crystal & symmetry & measured & theory & result \\
\hline
Cu2Zn4Si2O9 & Cmc21 & - & DFT-r2SCAN & calculated density 4.43 g/cc; formation energy with respect to competing phases 56 meV per atom; crystal binding energy relative to isolated atoms 4.76 eV/atom \\
trigonal Rh₃MgTe₆ & P3̄1m, No. 162 & - & DFT-r2SCAN & calculated density 7.38 g/cc; crystal binding energy relative to isolated atoms 3.70 eV/atom; total DOS at the Fermi energy 0.199 per eV per atom \\
monoclinic Cu₅CaSb & P2₁/m, No. 11 & - & DFT-r2SCAN & calculated density 6.99 g/cc; formation energy with respect to competing phases 95 meV per atom; crystal binding energy relative to isolated atoms 3.69 eV/atom; total DOS at the Fermi energy 0.22 per eV per atom \\
orthorhombic diplatinum silicide & Pnma, No. 62 & Pt2Si (α, ZrH2 type, I4/mmm): density 15.196 g/cm³ (at 34 at.% Si, X-ray density) & DFT-r2SCAN & calculated density 15.79 g/cc; formation energy with respect to competing phases 123 meV per atom; crystal binding energy relative to isolated atoms 5.99 eV/atom; total DOS at the Fermi energy 0.14 per eV per atom \\